Relaxed structures from a DFT study of these cases:
- MoF6 adsorbed on β-Si3N4(0001) with 6.0 Cl and 6.0 NH per nm²
- the reaction MoF6 → MoF5(Cl)* + F* (in which the surface's Si-Cl bond parts, with what it took from the surface in brackets) on β-Si3N4(0001) with 6.0 Cl and 6.0 NH per nm²
- the reaction Cl* + MoF6 → F* + MoF5Cl on β-Si3N4(0001) with 6.0 Cl and 6.0 NH per nm²

They can include metastable forms and reference structures, such as a clean host or a free molecule. Learned potentials proposed many of the starting structures, and made any amorphous part.

A slab (Cl8FH27N60Si45), relaxed in r2SCAN+rVV10 with the first 60 atoms held:
141
Lattice="13.1581 0 0 -6.5791 11.3953 0 0 0 27.5" pbc="T T F"
H 10.907 0.976 6
H 6.859 1.361 6
H 1.971 1.461 6
H 4.328 4.775 6
H 0.28 5.159 6
H 8.55 5.26 6
H -2.251 8.573 6
H 6.859 8.958 6
H 1.971 9.058 6
H 4.546 1.866 6.36
H -0.657 2.727 6.36
H 9.268 3.005 6.359
H -2.033 5.664 6.36
H 5.922 6.525 6.36
H 2.69 6.803 6.359
H 4.546 9.463 6.36
H -0.657 10.323 6.36
H -3.89 10.602 6.359
N 8.772 0 7.197
Si 10.487 0.212 7.197
Si 7.731 1.378 7.197
Si 1.52 2.207 7.197
N -0.203 2.392 7.197
N 4.609 2.426 7.197
N 8.752 2.779 7.197
N 2.193 3.798 7.197
Si 3.908 4.011 7.197
Si 1.152 5.177 7.197
Si 8.099 6.006 7.197
N -1.97 6.225 7.197
N 6.376 6.19 7.197
N 2.173 6.577 7.197
N -4.386 7.597 7.197
Si -2.672 7.809 7.197
Si 7.731 8.975 7.197
Si 1.52 9.804 7.197
N -0.203 9.989 7.197
N 4.609 10.023 7.197
N -4.406 10.375 7.197
N 4.386 0 8.649
N 10.985 1.02 8.649
N 1.97 1.372 8.649
N 6.782 1.406 8.649
Si 5.059 1.591 8.649
Si -1.152 2.42 8.649
Si 9.251 3.586 8.649
N -2.193 3.798 8.649
N 4.406 4.818 8.649
N 0.203 5.205 8.649
N 8.549 5.171 8.649
Si -1.52 5.39 8.649
Si 5.427 6.218 8.649
Si 2.672 7.384 8.649
N 4.386 7.597 8.649
N -2.173 8.617 8.649
N 1.97 8.969 8.649
N 6.782 9.003 8.649
Si 5.059 9.188 8.649
Si -1.152 10.017 8.649
Si -3.908 11.183 8.649
Si 10.484 0.202 10.087
Si 7.735 1.385 10.1
Si 1.514 2.21 10.099
N -0.212 2.392 10.099
N 4.621 2.42 10.099
N 8.751 2.792 10.098
N 2.194 3.799 10.104
Si 3.91 4.004 10.099
Si 1.157 5.182 10.099
Si 8.09 6.007 10.099
N -1.962 6.217 10.098
N 6.363 6.186 10.1
N 2.174 6.59 10.099
N -4.387 7.597 10.106
Si -2.67 7.803 10.099
Si 7.735 8.981 10.099
Si 1.511 9.805 10.099
N -0.215 9.985 10.099
N 4.615 10.014 10.097
N -4.403 10.387 10.098
N 2.189 11.394 10.105
N 10.957 1.03 11.521
N 0.204 5.182 11.55
N 4.386 0.001 11.649
N 1.981 1.384 11.552
N 6.789 1.391 11.557
Si 5.071 1.589 11.56
Si -1.164 2.408 11.556
Si 9.25 3.595 11.558
N -2.193 3.797 11.647
N 4.383 4.827 11.551
N 8.561 5.18 11.552
Si -1.512 5.384 11.557
Si 5.416 6.214 11.56
Si 2.668 7.396 11.56
N -2.189 8.623 11.551
N 1.984 8.985 11.554
N 6.785 8.987 11.551
Si 5.068 9.192 11.563
Si -1.16 10.011 11.559
Si -3.91 11.195 11.558
N 4.385 7.602 11.656
N -0.16 2.352 12.937
N 4.575 2.483 12.922
N 8.733 2.72 12.927
N 6.436 6.188 12.924
N -2.002 6.278 12.921
N 2.138 6.52 12.921
N -0.139 9.994 12.923
N 4.589 10.1 12.925
N -4.437 10.322 12.923
Si 10.466 0.239 12.963
Si 7.738 1.357 13
Si 1.524 2.214 12.998
Si 3.874 4.018 12.99
Si 1.149 5.152 12.994
Si 8.115 6.02 12.993
Si -2.694 7.817 12.992
Si 7.734 8.953 12.993
Si 1.54 9.824 12.997
N 8.78 0.004 13.088
N 2.181 3.792 13.057
N -4.387 7.597 13.06
H 4.572 1.955 13.785
H -0.636 2.538 13.811
H 9.2 2.981 13.786
H -1.999 5.752 13.785
H 5.98 6.451 13.788
H 2.593 6.783 13.786
H 4.553 9.565 13.783
H -0.597 10.258 13.786
H -3.976 10.582 13.785
F 10.92 1.073 14.244
Cl 2.049 1.347 14.8
Cl 6.717 1.36 14.799
Cl 4.372 4.899 14.794
Cl 0.139 5.148 14.797
Cl 8.625 5.147 14.797
Cl -2.191 8.697 14.795
Cl 2.051 8.937 14.796
Cl 6.721 8.944 14.796

A slab (Cl9F6H27MoN60Si45), relaxed in r2SCAN+rVV10 with the first 60 atoms held:
148
Lattice="13.1581 0 0 -6.5791 11.3953 0 0 0 27.5" pbc="T T F"
H 10.907 0.976 6
H 6.859 1.361 6
H 1.971 1.461 6
H 4.328 4.775 6
H 0.28 5.159 6
H 8.55 5.26 6
H -2.251 8.573 6
H 6.859 8.958 6
H 1.971 9.058 6
H 4.546 1.866 6.36
H -0.657 2.727 6.36
H 9.268 3.005 6.359
H -2.033 5.664 6.36
H 5.922 6.525 6.36
H 2.69 6.803 6.359
H 4.546 9.463 6.36
H -0.657 10.323 6.36
H -3.89 10.602 6.359
N 8.772 0 7.197
Si 10.487 0.212 7.197
Si 7.731 1.378 7.197
Si 1.52 2.207 7.197
N -0.203 2.392 7.197
N 4.609 2.426 7.197
N 8.752 2.779 7.197
N 2.193 3.798 7.197
Si 3.908 4.011 7.197
Si 1.152 5.177 7.197
Si 8.099 6.006 7.197
N -1.97 6.225 7.197
N 6.376 6.19 7.197
N 2.173 6.577 7.197
N -4.386 7.597 7.197
Si -2.672 7.809 7.197
Si 7.731 8.975 7.197
Si 1.52 9.804 7.197
N -0.203 9.989 7.197
N 4.609 10.023 7.197
N -4.406 10.375 7.197
N 4.386 0 8.649
N 10.985 1.02 8.649
N 1.97 1.372 8.649
N 6.782 1.406 8.649
Si 5.059 1.591 8.649
Si -1.152 2.42 8.649
Si 9.251 3.586 8.649
N -2.193 3.798 8.649
N 4.406 4.818 8.649
N 0.203 5.205 8.649
N 8.549 5.171 8.649
Si -1.52 5.39 8.649
Si 5.427 6.218 8.649
Si 2.672 7.384 8.649
N 4.386 7.597 8.649
N -2.173 8.617 8.649
N 1.97 8.969 8.649
N 6.782 9.003 8.649
Si 5.059 9.188 8.649
Si -1.152 10.017 8.649
Si -3.908 11.183 8.649
Si 10.49 0.204 10.099
Si 7.741 1.382 10.085
Si 1.513 2.209 10.099
N -0.215 2.385 10.099
N 4.613 2.418 10.099
N 8.759 2.788 10.096
N 2.191 3.799 10.104
Si 3.908 4.004 10.098
Si 1.156 5.183 10.098
Si 8.092 6.007 10.099
N -1.962 6.215 10.099
N 6.364 6.188 10.098
N 2.174 6.59 10.099
N -4.386 7.597 10.106
Si -2.668 7.802 10.1
Si 7.735 8.98 10.099
Si 1.511 9.805 10.101
N -0.215 9.983 10.1
N 4.617 10.014 10.098
N -4.402 10.386 10.098
N 2.196 11.393 10.106
N 1.989 1.384 11.55
N 6.788 1.38 11.518
N 8.56 5.179 11.55
N 4.387 0 11.649
N 10.964 1.023 11.555
Si 5.075 1.586 11.556
Si -1.16 2.409 11.56
Si 9.246 3.593 11.56
N 4.388 4.822 11.551
N 0.207 5.182 11.551
Si -1.51 5.381 11.559
Si 5.417 6.211 11.557
Si 2.666 7.397 11.561
N 4.384 7.597 11.649
N -2.188 8.621 11.553
N 1.978 8.984 11.559
N 6.784 8.987 11.551
Si 5.068 9.185 11.559
Si -1.159 10.01 11.563
Si -3.907 11.192 11.557
N 10.963 3.793 11.653
N -0.136 2.389 12.922
N 4.617 2.483 12.935
N 8.703 2.723 12.921
N 6.435 6.188 12.922
N -2.002 6.274 12.922
N 2.14 6.519 12.922
N -0.145 10 12.933
N 4.57 10.076 12.923
N -4.436 10.32 12.921
Si 10.458 0.221 13
Si 7.721 1.352 12.956
Si 1.543 2.218 12.993
Si 3.897 4.012 12.995
Si 1.161 5.146 12.991
Si 8.114 6.017 12.992
Si -2.696 7.812 12.993
Si 7.734 8.951 12.992
Si 1.533 9.822 13.005
N 8.762 0.007 13.094
N 2.203 3.792 13.058
N 8.769 7.593 13.056
H 4.682 1.974 13.807
H -0.592 2.65 13.786
H 9.184 2.955 13.782
H -1.999 5.748 13.787
H 5.981 6.464 13.784
H 2.595 6.784 13.787
H 4.566 9.545 13.784
H -0.599 10.273 13.798
H -3.973 10.577 13.784
F 6.758 1.355 14.224
Cl 10.976 1.103 14.797
Cl 2.059 1.345 14.797
Cl 4.386 4.901 14.8
Cl 0.148 5.136 14.794
Cl 8.626 5.143 14.795
Cl -2.2 8.68 14.797
Cl 2.059 8.934 14.799
Cl 6.721 8.947 14.794
F -0.33 10.801 16.047
F 8.099 1.134 16.683
Cl 5.293 2.019 16.984
Mo 6.697 0.348 17.564
F 1.25 10.363 18.014
F -1.215 10.877 18.478
F 7.178 1.216 19.103
